Formula  Space group  Case  Method  Remark  Surface energy [J m-2]
CaMgS2  Cmcm  (0 0 1) face, 16.4 Å film  PBEsol  -  0.36
V2TiMoO8  Cmm2  (0 1 0) face, 9.9 Å film  r2SCAN  -  0.63
La4SbSe2S  Imma  (1 1 0) face, 9.1 Å film  r2SCAN  -  0.52
silver tetraiodomercurate(II)  I-42m  (1 0 1) face, 11.3 Å film  HSE06  -  0.07
Ta2WMn  Fm-3m  (1 1 0) face, 6.6 Å film  PET-OMat-S (machine-learned potential)  -  2.73
Mg2Cd3S4Se  R3m  (11-20) face, 4.1 Å film  HSE06  -  0.37
Rb2AgAuH6  I4/mmm  (1 0 0) face, 11.7 Å film  MS-PBEl  doubtful: it includes the strain energy of another functional's geometry  0.10
Rb2NaRhCl6  P-3m1  (10-10) face, 12.0 Å film  PBEsol  -  0.10
HfZrSn2S8  I-4m2  (1 0 0) face, 4.2 Å film  r2SCAN+D3(BJ)-ATM  -  0.43
La4CoTe2  I4/mmm  (100) surface, 7.3 Å film  PET-OMat-S (machine-learned potential)  -  0.41
Ni4InSn6  I-42m  (001) surface, 14.1 Å film  r2SCAN  -  0.46
In3Al2P5  C2/m  (1 0 0) face, 16.2 Å film  LDA  -  0.97
huanzalaite (magnesium wolframate)  -  (0 0 1) face, 7.4 Å film  PBEsol  -  1.32
MgSiPAs  Cc  (0 1 0) face, 8.3 Å film  HISS  doubtful: it includes the strain energy of another functional's geometry  0.87
InGeI3  Cmcm  (110) surface, 8.3 Å film  HSE06  -  0.06
tetragonal CsAuBr3 perovskite  -  (1 0 0) face, 3.8 Å film  r2SCAN  -  0.14
Ni3Al  Pmmn  (001) surface, 8.6 Å film  MACE-MPA-0 (machine-learned potential)  -  2.06
TiTa2Nb2  C2/m  (1 0 0) face, 13.4 Å film  PBEsol  -  2.87
TiCo3  P63/mmc  (0001) surface, 18.5 Å film  r2SCAN  doubtful  2.41
MgZn2SSe2  P3m1  (11-20) face, 8.0 Å film  AM05  doubtful: it includes the strain energy of another functional's geometry  0.43
Sr4CaO5  I4/m  (001) surface, 5.1 Å film  MACE-MPA-0 (machine-learned potential)  -  0.50
Pd2Au2Al  I4/mmm  (1 1 0) face, 8.2 Å film  SevenNet-0 (machine-learned potential)  -  1.07
Hf2RuSi2  P4/mbm  (100) surface, 18.8 Å film  PBEsol  -  2.52
W2B3  Imm2  (1 0 0) face, 12.1 Å film  HSE06  doubtful: it includes the strain energy of another functional's geometry  3.63